CoTiNbO₆ (#146), treated as non-magnetic; r²SCAN+U; calculated smallest valence-to-conduction band separation at the same k-point 2.59 eV
Li₂SiTeO₆ (#146); r²SCAN+rVV10; net magnetic moment μ 0.00 Bohr magnetons per atom
ErCl₃ (#167); DFT (r2SCAN) (remark: 4f moments left out); net magnetic moment μ 0.00 Bohr magnetons per atom
K₂IF₂ (#139); hybrid DFT (HSE06); calculated smallest valence-to-conduction band separation at the same k-point 2.13 eV
K₂CrVCl₆ (#87); r²SCAN+U; volume 24.3 Å^3/atom
NbReSi (#189); DFT (PBE); calculated E_gap 0.00 eV; vs experimental value: NbReSi (FeTiSi type (oI36), Ima2): band gap 0 eV (a metal, no gap)
NaIr₄CdGe₄ (#123); DFT (r2SCAN); ΔHf -0.27 eV per atom
TaI3Cl2 (P-1); r²SCAN+rVV10; net magnetic moment μ 0.00 Bohr magnetons per atom